CCSD(T) with measured sublimation enthalpies and rev-vdW-DF2's formation energy of the solid predicts that the reaction RuCp2(g) + 15/4 Al(CH3)3(g) → RuAl(s) + 11/4 AlCp(g) + 15/2 CH4(g) has a reaction enthalpy at 298 K of -1.34 eV.

CCSD(T) with measured sublimation enthalpies and rev-vdW-DF2's formation energy of the solid gives the reaction MoH2Cp2(g) + 2 SiH3N(CH3)2(g) → MoSi2(s) + 2 CpH(g) + 2 CH3NCH2(g) + 4 H2(g) a reaction enthalpy at 298 K of 0.69 eV.

CCSD(T) with measured sublimation enthalpies gives the balanced reaction WCl6(g) + 6 SiH(CH3)3(g) ⟶ W(s) + 3 H2(g) + 6 SiCl(CH3)3(g) a reaction enthalpy at 298 K of -6.37 eV.

ωB97M(2) with measured sublimation enthalpies and rev-vdW-DF2's formation energy of the solid gives the reaction 2 Ni(dmap)2(g) + 13 Al(CH3)2Cl(g) → Ni2Al3(s) + 7/2 Al(dmap)(CH3)2(g) + 1/2 Al(dmap)Cl2(g) + 6 Al(CH3)Cl2(g) + 13/2 C2H2(g) + 13 H2(g) (dmap: 1-dimethylamino-2-propoxide) (remark: the same calculation in ωB97M-V missed its lab check) a reaction enthalpy at 298 K of 9.88 eV.

ωB97M(2) with measured sublimation enthalpies gives the reaction MoCl5(g) + 5/6 Al(CH3)3(g) → Mo(s) + 5/6 AlCl3(g) + 5/2 CH3Cl(g) (remark: the same calculation in ωB97M-V missed its lab check) a reaction enthalpy at 298 K of -2.44 eV.

ωB97M-V with measured sublimation enthalpies gives the reaction Ru(acac)2(CO)2(g) → Ru(s) + 6 CH2CO(g) + H2(g) (acac: acetylacetonate) (remark: this method missed its lab check) a reaction enthalpy at 298 K of 7.70 eV.

ωB97M-V with measured sublimation enthalpies and rev-vdW-DF2's formation energy of the solid gives the reaction NiCp(NO)(g) + 12/5 SiH2Cl2(g) → NiSi(s) + 4/5 CpH(g) + 7/5 SiCl2(g) + CO(g) + 2 HCl(g) + NH3(g) (remark: this method missed its lab check) a reaction enthalpy at 298 K of -0.99 eV.

ωB97M(2) with measured sublimation enthalpies and rev-vdW-DF2's formation energy of the solid predicts that the reaction 3 MoI4(g) + 2 SiH3N(CH3)2(g) → Mo3Si(s) + SiI4(g) + 2 CH3NCH2(g) + 8 HI(g) (remark: the same calculation in ωB97M-V missed its lab check) has a reaction enthalpy at 298 K of -0.08 eV.

ωB97M(2) with measured sublimation enthalpies and rev-vdW-DF2's formation energy of the solid gives the reaction Ti(CH3)2Cp2(g) + 2/3 Si3H8(g) → TiSi2(s) + 2 CpH(g) + 1/2 C2H4(g) + 5/3 H2(g) + CH4(g) (remark: the same calculation in ωB97M-V missed its lab check) a reaction enthalpy at 298 K of -0.57 eV.

ωB97M-V with measured sublimation enthalpies and rev-vdW-DF2's formation energy of the solid predicts that the reaction 2 Co(iPr-dad)2(g) + SiHCl3(g) → Co2Si(s) + 21/2 C2H4(g) + 8 HCN(g) + 3 CH4(g) + 3 HCl(g) (iPr-dad: 1,4-diisopropyl-1,4-diazabutadiene) (remark: this method missed its lab check) has a reaction enthalpy at 298 K of 15.86 eV.

CCSD(T) with measured sublimation enthalpies and rev-vdW-DF2's formation energy of the solid predicts that the net deposition reaction 5 TiCl4(gas) + 16 SiH2Cl2(gas) = Ti5Si3(solid) + 13 SiCl4(gas) + 16 H2(gas) has a reaction enthalpy at 298 K of -1.69 eV.

CCSD(T) with measured sublimation enthalpies predicts that the reaction Ni(acac)2(g) + 6 Zn(C2H5)2(g) → Ni(s) + 6 Zn(g) + 15 C2H4(g) + 4 CO(g) + 7 H2(g) (acac: acetylacetonate) has a reaction enthalpy at 298 K of 17.60 eV.

ωB97M-V with measured sublimation enthalpies and rev-vdW-DF2's formation energy of the solid gives the reaction 5 AlH3(N(CH3)3)(g) + Ni(CH2CHCH2)2(g) → NiAl3(s) + 2 AlH2(CH2CHCH2)(g) + 5 N(CH3)3(g) + 11/2 H2(g) (remark: this method missed its lab check) a reaction enthalpy at 298 K of -0.77 eV.

ωB97M-V with measured sublimation enthalpies predicts that the overall Pt(s) deposition reaction from Pt(CH3)2(CO)2(g) and O2(g), releasing 4 CO(g) and 3 H2(g) (remark: this method missed its lab check) has a reaction enthalpy at 298 K of -2.33 eV.

ωB97M-V with measured sublimation enthalpies and rev-vdW-DF2's formation energy of the solid predicts that the reaction Ni(iPr-amd)2(g) + 2 SiH3N(CH3)2(g) → NiSi2(s) + 7 C2H4(g) + 6 HCN(g) + 9 H2(g) (iPr-amd: N,N'-diisopropylacetamidinate) (remark: this method missed its lab check) has a reaction enthalpy at 298 K of 13.48 eV.

ωB97M(2) with measured sublimation enthalpies and rev-vdW-DF2's formation energy of the solid gives the reaction 21/2 [AlH(CH3)2]2(g) + 9/4 [CuCl]4(g) → Cu9Al4(s) + 8 Al(CH3)3(g) + 9 Al(CH3)2Cl(g) + 21/2 H2(g) (remark: the same calculation in ωB97M-V missed its lab check) a reaction enthalpy at 298 K of -4.99 eV.